First-principles data

compound, space group, case, functional, remark, result
amorphous GaZnO_x (Ga/Zn = 1/1), -, "O atom (neighbours Ga at 1.87 Å (which has 4 O), Zn at 1.97 Å (4 O), Zn at 2.05 Å (4 O), Zn at 2.07 Å (4 O)), pristine, quenched model 7", r2SCAN ΔSCF, not checked against measurements; a learned potential made the glass, XPS chemical shift ΔE_b of the O 1s level relative to its mean in the defect-free film 0.27 eV
4H-SiC, "P6_3mc, #186", "Sc_Si-As_Si, 4H polytype, charge +1, spin 1/2, on the hexagonal site of Si and the quasi-cubic site of Si, about Cs symmetry, nucleus: As with 4 C at 1.88 to 1.94 Å, part of the defect, 5.11 Å from the atom with the most spin", PBEsol on HSE06 geometries, the isotropic part lacks core polarization; in a test radical the isotropic part was over 25% off the all-electron value, isotropic part of the ⁷⁵As hyperfine interaction -0.65 MHz; axial hyperfine interaction parameter b for ⁷⁵As (where A∥ = a + 2b) 0.22 MHz
"single niobium adatom at the B-type step edge, with its triangular microfacet, on gold (111)", -, -, transition-state theory on PBEsol with r2SCAN+rVV10's prefactor, "the same calculation in r2SCAN+rVV10 missed its lab check on barriers; only a scale, as the barrier is under 3 kT", Γ_hop per path on the terrace at 400 °C 1.9e+11 s⁻¹
amorphous form of AlF3, -, "reaction Al(NH3)* + NH3(g) → Al(NH3)2* at a top Al atom (originally bonded to 5 F), 1.39 nm² surface cell", rev-vdW-DF2//r2SCAN+rVV10, not checked against measurements; a state may be metastable; one site of one small amorphous model, reaction energy of ligand uptake -0.97 eV
Nb2N, "P-31m, #162", "Ta_Nb defect, chemical potentials bounded by the elemental phases or spontaneous vacancy formation, competing compounds not considered", PBEsol on r2SCAN geometries, not checked against measurements, heat of solution of bulk tantalum at the Nb-rich limit 0.00 eV; heat of solution of bulk tantalum at the N-rich limit -1.61 eV
MoCl4* → MoCl3* + Cl* on Mo(321) with 7.2 × 10¹⁴ Cl atoms/cm² present beforehand, -, surface cell area 1.11 nm², harmonic transition-state theory on r2SCAN+rVV10//rev-vdW-DF2, "the same calculation in rev-vdW-DF2 missed its lab check on clean surfaces' barriers; the layer rearranges into a higher form than its reference, and a lower one may exist; an adsorbed state may be short-lived; it may split as it lands; the saddle has no imaginary mode on a rigid slab; the saddle is mainly another motion than the bond's breaking; may be too fast, as any rise to the separated fragments isn't counted", log₁₀ of the forward rate constant k_f (s⁻¹) at 200 °C 12.0; log₁₀ of the forward rate constant k_f (s⁻¹) at 300 °C 12.1; log₁₀ of the forward rate constant k_f (s⁻¹) at 400 °C 12.1
amorphous GaZnO_x (Ga/Zn = 2/1), -, "O atom (bonded to 2 Ga and 2 Zn; 3.58 Å from the defect) at an O vacancy holding one H (charge +1; as H on metal; the missing O was bonded to 3 Ga; nearest metals Ga at 1.8 Å, Ga at 1.9 Å, Ga at 2.9 Å, Ga at 3.5 Å and Zn at 3.5 Å)", HSE06 on r2SCAN geometries, such values missed their lab check; a learned potential made the glass, electric quadrupole coupling constant C_Q of the O-17 nucleus -4.61 MHz
TaN, "P-6m2, #187", "antimony diffusion via vacancies, substitutional on the Ta site, paired with V_Ta", r2SCAN, not checked against measurements; activation energies built on it missed their lab check, "barrier to migration parallel to the (001) plane 3.88 eV; upper-bound activation energy for migration in three dimensions 4.31 eV; peak energy of the highest impurity–vacancy exchange step, measured from the most strongly bound impurity–vacancy pair 1.70 eV"
bare monoclinic-phase ZrO2 (-111) substrate, -, "Cl atom (in C2H6ClSi; bonded to Si, and to Zr of the surface) of reacted SiMe2Cl2 (split into C2H6ClSi (on O and Zr) and Cl (on Zr)), at a coverage of 0.75/nm²", HSE06 ΔSCF on r2SCAN+rVV10 geometries, not checked against measurements; other products may be lower, core-level Cl 2p3/2 binding-energy shift (relative to Cl bonded to Si in gaseous SiMe2Cl2) -0.75 eV
"hydroxylated α-Al2O3(0001), with 15.3 bridging OH per nm²", -, "band of the O-H stretch of hydrogen-bonded OH bonded to two Al (2 modes per cell) at the reacting site before the step O-H* + Ru(EtCp)2 → O-Ru(EtCp)* + EtCpH, 1.4 nm² cell", r2SCAN+rVV10, such values missed their lab check in r2SCAN+rVV10; rough for a hydrogen-bonded group, anharmonic frequency (Morse estimate) 3374 cm^-1
a 2-atom In cluster on β-Si3N4(10-10) with 4.5 NH2 and 4.5 NH per nm², -, unreacted with the surface, PBEsol, the same calculation in r2SCAN+rVV10 missed its lab check; may include a change of the surface itself, energy of the heaped or upright form relative to the flat-lying form 0.22 eV
F on Se's site in free-standing monolayer WSe2 (2H) under 2% biaxial tension, -, -, HSE06, "such sites, shapes and spins missed their lab check", total spin magnetization for charge state +1 0.0 μB; shortest F–W interatomic distance at charge +1 2.24 Å; Bader charge on F (q = +1) -0.75 e; total spin magnetization for charge state 0 1 μB; shortest F–W interatomic distance at charge 0 2.15 Å; Bader charge on F (q = 0) -0.76 e
ZrO2 in the polar orthorhombic Pca2_1 structure with Mg replacing 3.12% of the cations and O vacancies on 1.56% (compensating) and 1.56% (uncompensated) of the O sites, -, "zero stress, one Zr31MgO62 SQS supercell, coherent switching path through the t-phase", PBEsol, not checked against measurements, polarisation switching barrier 37.4 meV per formula unit; total energy change on polarization reversal with the dopant configuration frozen 14.7 meV per formula unit; P_s = ΔP/2 along the c axis 50.3 μC/cm²
ZrO2 (polar orthorhombic Pca2₁) doped with Eu on 6.25% of the cation sublattice and charge-balanced by vacancies on 1.56% of O sites, -, "σ = 0, single SQS configuration, Zr30Eu2O63", r2SCAN+rVV10, not checked against measurements, a lattice parameter 5.278 Å; b 5.090 Å; c-axis lattice parameter 5.127 Å
the reaction Si2H6* → SiH3SiH2* + H* on Ni/Si-terminated NiSi(111) precovered with 1.9 (EtCp) per nm², -, 1.54 nm² cell, rev-vdW-DF2, not checked against measurements, reaction energy with each species adsorbed separately -1.27 eV
w-AlN, -, "N_i defect, total magnetic moment 1 μB for q = 0 and 0 μB for q = -1", r2SCAN + one-dimensional multiphonon theory with HSE06 coupling, "other routes probably dominate; such values missed their lab check badly, and real capture can be far faster", "direct multiphonon-emission cross section for valence-band hole capture at 300 K, q = -1 2.4e-17 cm²"